DFT results

the gas-phase oxidative addition Rh(MeCp) + CH3CH2I → Rh(C2H5)(MeCp)I; ωB97X-D3(BJ); product C-I distance for the bond that was broken 3.30 Å; C–I Mayer bond order in the product (broken bond) 0.00; length of the newly formed Rh–C bond in the product 2.03 Å; MBO of the newly formed Rh–C bond in the product 0.91; length of the newly formed Rh–I bond in the product 2.62 Å; MBO of the newly formed Rh–I bond in the product 0.84
oxidative addition (OA) saddle point of the gas-phase reaction Pt(PF$_{3}$)$_{3}$ + CH$_{3}$CH$_{2}$I → Pt(C$_{2}$H$_{5}$)I(PF$_{3}$)$_{3}$, reaction path with spin multiplicity 1; ωB97X-D3(BJ); breaking C–I bond length 2.64 Å; MBO of the breaking C–I bond 0.59; Pt···C separation in the nascent bond 2.74 Å; Mayer bond order of the incipient Pt···C bond 0.28; Pt···I separation in the nascent bond 2.71 Å; Mayer bond order of the incipient Pt···I bond 0.45